Within LDA, the polar Pca2₁ phase of Hf₀.₅Zr₀.₅O₂ with 3.12 cat.% Be and compensating vacancies on 1.56% of O sites ((111) film, 0% biaxial strain, Zr₁₆Hf₁₅BeO₆₃ SQS cell, homogeneous polarization switching with polar and spacer layers interchanged) (remark: not checked against measurements) is found to have a polarisation switching barrier of 45.3 meV per formula unit, an end-point energy difference of the switching path (final minus initial) at fixed dopant arrangement of 6.4 meV per formula unit and a half of the polarisation reversal 2P_s along the c-axis of 50.0 μC/cm2. wurtzite ZnO with tin substituted on 2.08% of cation sites and a compensating cation-vacancy concentration of 2.08% of cation sites (zero stress, single Zn₄₆SnO₄₈ SQS, lowest-energy unconstrained switching path found, 48 f.u. reversed) was studied in r2SCAN+rVV10 (remark: not checked against measurements), where its polarisation switching barrier equals 55.4 meV per formula unit. Within HSE06 on r2SCAN+rVV10 geometries, the polar Pca2₁ phase of ZrO₂ with 6.25 cat.% Ba and compensating vacancies on 3.12% of O sites ((111) film, in-plane biaxial strain +2%, a single quasi-random Zr₃₀Ba₂O₆₂ configuration, best (lowest) unconstrained path found for reversing P in 32 f.u.) (remark: not checked against measurements; the polar phase is strongly distorted) is found to have a polarisation switching barrier of 51.6 meV per formula unit. Within LDA, the polar Pca2₁ phase of HfO₂ with 6.25 cat.% Sc and compensating vacancies on 1.56% of O sites ((111) film, in-plane biaxial strain -1%, a single quasi-random Hf₃₀Sc₂O₆₃ configuration, best (lowest) unconstrained path found for reversing P in 32 f.u.) (remark: not checked against measurements) is found to have a polarisation switching barrier of 34.1 meV per formula unit. wurtzite GaN with Ca on 16.7% of the cation sites and Zr on 16.7% of the cation sites ((0001) film at -2% biaxial strain, one quasi-random Ga32Ca8Zr8N48 cell, uniform polarization reversal through the layered hexagonal structure) was studied in r²SCAN (remark: not checked against measurements), where its polarisation switching barrier equals 397.7 meV per formula unit, its end-point energy difference of the switching path (final minus initial) at fixed dopant arrangement equals -1.9 meV per formula unit and its half of the polarisation reversal 2P_s along the c-axis equals 122.7 μC/cm2. Within HSE06 on r2SCAN+rVV10 geometries, polar orthorhombic (Pca21) Hf0.5Zr0.5O2 with Ca on 6.25% of the cation sites and Ta on 12.5% of the cation sites (stress-free, one quasi-random Hf13Zr13Ta4Ca2O64 cell, uniform polarization reversal through the tetragonal structure) (remark: not checked against measurements; the tetragonal structure is distorted) is found to have a polarisation switching barrier of 47.6 meV per formula unit. Within HSE06 on r2SCAN+rVV10 geometries, wurtzite AlN with Ga on 8.33% of the cation sites and Lu on 8.33% of the cation sites (stress-free, one quasi-random Al40Ga4Lu4N48 cell, lowest unconstrained path found for polarization reversal in 48 formula units) (remark: not checked against measurements) is found to have a polarisation switching barrier of 80.7 meV per formula unit. Y/F co-substituted polar orthorhombic Hf₀.₅Zr₀.₅O₂, Y at 12.5% of the cation sublattice and F at 6.25% of the anion sublattice (zero external stress, single Hf₁₄Zr₁₄Y₄O₆₀F₄ SQS cell, concerted ferroelectric switching by O migration across the cation layers via Pbcm) was studied in LDA (remark: not checked against measurements), where its polarisation switching barrier equals 144.9 meV per formula unit, its end-point energy difference of the switching path (final minus initial) at fixed dopant arrangement equals 6.6 meV per formula unit and its half of the polarisation reversal 2P_s along the c-axis equals 64.1 μC/cm2.